Calculations on the scandium hafnium copper germanide Sc$_2$HfCu$_4$Ge$_4$ (space group Immm, #71) with r2SCAN yield a mean atoms-in-molecules (AIM) basin volume for Sc of 11.1 Å3, a mean atoms-in-molecules (AIM) basin volume for Hf of 15.3 Å3, a mean atoms-in-molecules (AIM) basin volume for Cu of 13.6 Å3 and a mean atoms-in-molecules (AIM) basin volume for Ge of 19.9 Å3.